| crystal | symmetry | case | method | formation energy [eV] |
|---|---|---|---|---|
| tetragonal HfZrO4 | I41/a | O_i^0 center, 24-atom cell, from the pure elements | PBEsol | 1.96 |
| trigonal Cd3Be3S5Se | P3m1 | V_Be^0 center (site 3 of 3), 36-atom cell, from the pure elements | PBEsol | 3.87 |
| monoclinic Si7Ge | Cm | Ge_Si^0 center (site 7 of 7), 32-atom cell, Si-rich | PBE | -0.17 |
| monoclinic InGa2Al2Sb5 | Cm | V_Sb^0 center (next to 1 Ga and 3 In), 30-atom cell, from the pure elements | PET-OMat-S (machine-learned potential) | 1.58 |